Calculated properties

rev-vdW-DF2 predicts that the elementary step C2H4* → 2CH2* on RuAl(110) (Al/Ru-terminated) has a C-C distance in the transition state (breaking bond) of 2.20 Å, a magnitude of the transition state's imaginary frequency (rigid slab) of 314 cm-1, a net Bader charge on the adsorbate in the transition state of -1.21 e and a zero-point correction to the forward barrier of -0.20 eV.
rev-vdW-DF2 gives CCHCHCHC* → CHCHC* + CHC* on D0₂₃ ZrAl3(110) (Al-terminated) a C-C distance in the transition state (breaking bond) of 2.12 Å, a magnitude of the transition state's imaginary frequency (rigid slab) of 368 cm-1, a net Bader charge on the adsorbate in the transition state of -4.74 e and a zero-point correction to the forward barrier of -0.13 eV.